Crystal & Case & Theory & Remark & Transition-state energy of an earlier step on adsorption (relative to the separated reactants) [eV] \\
\hline
amorphous Al2O3 with 7.2 OH per nm² & reaction O-H* + SiHCl3 → O-SiHCl2* + HCl, 1.11 nm² cell & optB88-vdW//r2SCAN+rVV10 & r2SCAN+rVV10 missed its lab check on barriers; a lower path may exist; an adduct forms first, over the path's highest saddle; one patch of a glass that a learned potential made; the slab has a lower form & -0.46 \\